First-principles data

Formula; Case; Theory; Remark; Infrared intensity (per cell, field normal to the surface) [km/mol]
α-cristobalite SiO₂(101) surface with 4.9 single silanol groups per nm²; band of the antisymmetric deformation of CH3 bonded to O (6 modes per cell) at the reacting site before the step O-Hf(OMe)3* + H2S → O-Hf(OMe)2(SH)* + MeOH (earlier: Hf(OMe)4 monomer binds at O-H and loses OMe as MeOH), 1.6 nm² cell; r2SCAN+rVV10; not checked against measurements; 9.4